Simulation summary

An N atom (bonded to 3 Ga at 1.86 to 2.02 Å and 1 Al at 1.91 Å; 3.2 Å from the defect's centre; 1.7 Å into the Al0.25Ga0.75N from the interface at the N face (000-1) of GaN) at an N vacancy (charge +3; 1.6 Å into the Al0.25Ga0.75N from the interface at the N face (000-1) of GaN) in a stack of pseudomorphic Al₀.₂₅Ga₀.₇₅N/GaN(0001) was studied in HSE06 (remark: one small model of the interface; the alloy is an ordered stand-in), where its intrinsic-atomic-orbital (IAO) charge of N (ground state) equals -0.89 e.